At the r2SCAN meta-GGA level, Ba1 Cu2 Mg1 [R-3m, no. 166] (keeping the BaMgAu₂ lattice) shows an electronic density of states near the Fermi level (within about 0.2 eV) of 0.542 states/eV per atom and a Fermi velocity averaged over the Fermi surface of 5.697 10⁵ m/s.
At the r2SCAN meta-GGA level, InAl2 [I4/mmm] shows an electronic density of states near the Fermi level (within about 0.2 eV) of 0.418 states/eV per atom, a direction-averaged Drude plasma frequency of 12.02 eV, a Drude plasma frequency for light polarized in the basal plane of 12.34 eV, a Drude ħω_p (c-axis component) of 11.37 eV, a directionally averaged resistivity–mean free path product of 5.731 10⁻¹⁶ Ω m² and a resistivity–mean free path product in the basal plane of 5.403 10⁻¹⁶ Ω m².
At the r²SCAN+SOC level, Au2 Ca1 Si2 [I4/mmm, no. 139] shows an electronic density of states near the Fermi level (within about 0.2 eV) of 0.262 states/eV per atom.
At the rVV10 level, SnPtS2Se2 [P-3m1] (+2% biaxial strain in the (0001) plane, other dimensions held) shows an electronic density of states near the Fermi level (within about 0.2 eV) of 0.175 states/eV per atom, a strain energy of 9.485 meV atom⁻¹ and a mean biaxial stress (tension positive) of 3.188 GPa.